Within r²SCAN+rVV10, a S substitutional on N (site 1 of 3) in Ti₄CrC₂N₃ (R3m) (1-in-12 replacement) (remark: doubtful) is found to have a net μ_spin per cell of 8.851 μ_B.
Co substituting for Ge in α-GeSe (Pnma) (1 in 16) was studied in r2SCAN, where its net μ_spin per cell equals 3 μ_B and its largest local spin magnetic moment μ_spin equals 2.358 μ_B.